Compound & System & Functional & Remark & Result \\
\hline
amorphous hydrogenated silicon-rich nitride (SiN:H) with 13 atomic percent hydrogen (simulation cell Si52N56H16) & reaction Si-H + H2 → Si-H + H2 of one molecule with one Si-H bond, at one 1.46 Å bond picked as typical, with the attacked Si bonded to 1 H, 2 N and 1 Si, and the leaving H to 1 Si, at the transition state & r²SCAN+rVV10 & the glass is a bond-switching model; other bonds change too & Bader charge of the attacked Si 2.49 e; Bader charge of the leaving H -0.26 e; Bader charge of the molecule's attacking H -0.56 e; Bader charge of the transferred H 0.05 e \\
Ga dangling bond (backed by two As and one O) with added SH near the interface of Al2O3 on cation-terminated In0.5Ga0.5As(001) & 0.4 Å into the In0.5Ga0.5As from interface 1, the upper cation-terminated (001) face of In0.5Ga0.5As against Al2O3 & DFT-HSE06 & one site in one model; the site was built around H, so may be tight; a lower structure may be missing; not checked against measurements & passivation reaction energy (negative if exothermic) exchanging atoms with orthorhombic S8 and H2 molecules (Fermi level at mid-gap of In0.5Ga0.5As) -1.04 eV; passivation reaction energy (negative if exothermic) from H2S, releasing 1/2 H2 (Fermi level at mid-gap of In0.5Ga0.5As) -0.62 eV \\